First-principles data

SrI2 (No. 61), (010) facet, 15.2 Å thin film
functional: HISS
ionization potential: 7.5 eV

CuLaCaTe3 (No. 11), (001) facet, 9.6 Å thin film
functional: hybrid DFT (HSE06)
electron affinity: 3.6 eV

ZrBa2Li2S5 (No. 12), (010) facet, 4.0 Å thin film
functional: HISS+SOC
calculated band gap: 3.9 eV

Ti3Si2 (No. 127)
functional: DFT (r2SCAN)
density: 4.380 g/cm³
mean distance to the nearest neighbour: 2.501 Å
lattice constant a: 6.675 Å
lattice constant c: 3.400 Å
mean distance from Ti to its 4 nearest neighbours: 2.606 Å